At the one-shot HSE06 on r2SCAN+rVV10 orbitals and geometries level, a vacuum-separated HfO₂ (001) slab containing 6 cation layers and constructed from the monoclinic structure (space group P21/c) (2 O adsorbed as peroxide per 26 Å² cell on each surface) (remark: this method missed its lab check; the k-mesh can miss a band edge) shows an ionisation energy I from bulk E_v (mean of top and bottom faces) of 9.64 eV.

At the transition-state theory on ωB97M-V//r2SCAN+rVV10 level, the reaction O-H* + Zr(NMe2)4 → O-Zr(NMe2)3* + HNMe2 (Zr(NMe2)4 = tetrakis(dimethylamido)zirconium) on methylated a-SiO₂ representing SiOCH, with surface densities of 2.8 nm⁻² for Si-CH₃ and 1.4 nm⁻² for OH (supercell area 1.45 nm², p_gas = 10 Pa) (remark: not checked against measurements; an upper limit; one patch of a glass that a learned potential made; the slab may have a lower form) shows an E_a,des of the gaseous product at 250 °C (Arrhenius) of 0.68 eV and a decadic logarithm of the rate constant for release of the gaseous product from the surface in s⁻¹ at 250 °C of 11.0.